First-principles data

PBEsol gives Ba₃ZrTi₂O₉ (space group No. 38) ((001) in-plane biaxial strain of +1%) a unit cell dimension a of 4.103 angstrom, a b lattice parameter of 5.764 angstrom, a cell parameter along the c axis of 17.01 angstrom, a mass per unit volume of 6.131 g/cm3, a nearest-neighbor distance averaged over all atoms of 2.146 angstrom and a distance from titanium to the closest atom in its first coordination shell of 1.930 angstrom.
r2SCAN gives Ta₅C₃P₂ (space group No. 166) (uniaxial [0001] strain of +1.5%) a unit cell dimension a of 3.216 angstrom, a cell parameter along the c axis of 43.40 angstrom, a mass per unit volume of 12.85 g/cm3, a nearest-neighbor distance averaged over all atoms of 2.293 angstrom, a distance from phosphorus to the closest atom in its first coordination shell of 2.551 angstrom and a longest P bond length in the first coordination shell of 2.562 angstrom.